Calculated properties

formula	symmetry	theory	result
Ba$_{2}$MgRe$_{2}$N$_{6}$ (barium magnesium rhenium nitride)	R$\bar{3}$m	r2SCAN	field gradient Vzz (N) 7.26 ×10²¹ V/m²; field gradient's asymmetry (N) 0.29; quadrupole coupling size (N) 3.59 MHz; highest NQR line (N) 2.95 MHz
AcPuPO$_{2}$	Cmcm	r2SCAN	field gradient Vzz (Ac) 26.0 ×10²¹ V/m²; field gradient's asymmetry (Ac) 0.58; field gradient Vzz (P) -0.67 ×10²¹ V/m²; field gradient's asymmetry (P) 0.68; field gradient Vzz (O) -0.96 ×10²¹ V/m²; field gradient's asymmetry (O) 0.98
Ni-Pd-Pt compound NiPd$_{4}$Pt	C2/m	r2SCAN	field gradient Vzz (Ni) 2.67 ×10²¹ V/m²; field gradient's asymmetry (Ni) 0.81; quadrupole coupling size (Ni) 10.5 MHz; highest NQR line (Ni) 5.77 MHz
Cs2NaPuCl6	I4/m	r2SCAN+U	field gradient Vzz (Cs) -1.10 ×10²¹ V/m²; field gradient's asymmetry (Cs) 0.00; quadrupole coupling size (Cs) 0.091 MHz; highest NQR line (Cs) 0.020 MHz; field gradient Vzz (Na) -0.005 ×10²¹ V/m²; field gradient's asymmetry (Na) 0.00